Computed values

Formula, System, Theory, Remark, "E_seg (vs. most stable site in bulk CoSi₂, negative = bound) [eV]"
asymmetric 61.9° (1 5̄ 5)/(7̄ 1̄ 1) Σ17 CSL boundary in CoSi₂ (CaF2 structure) decorated with O interstitials, "number 41 of 77 candidate sites, most stable first, ranked by a machine-learned force field, solute areal density 0.99 nm⁻²", r2SCAN, not checked against measurements; may depend on the cell's size, 0.19